Simulation summary

compound  space group  system  theory  remark  result
orthorhombic PtNiLa2Ge4  Amm2  (1,1) superlattice  optB86b-vdW  doubtful: it includes the strain energy of another functional's geometry  formation energy -0.88 eV per atom
tetragonal Rh2MoTa  P4/mmm  (1,1) superlattice  GGA-PBEsol  -  volume 14.8 Å³ per atom